Calculated properties

Compound	Symmetry	System	Theory	Mean outward relaxation of the nearest neighbours around the defect [Å]	Maximum atomic displacement in the host lattice [Å]
monoclinic ScGaAl2N4	Pm	neutral missing aluminum atom (v(Al)) (site 2 of 2), 32-atom host supercell	r2SCAN	0.275	0.356
Ga2BiSe4	P4/nnc	neutral Bi vacancy, 28-atom cell	r2SCAN	-0.394	1.412
monoclinic Pt4GeSi	C2/m	neutral platinum antisite on the germanium site (Pt(Ge)), 24-atom host supercell	r2SCAN	0.081	0.109
Mn2Co2N	Cmmm	neutral Co vacancy, 25-atom cell	PBEsol	-0.027	0.085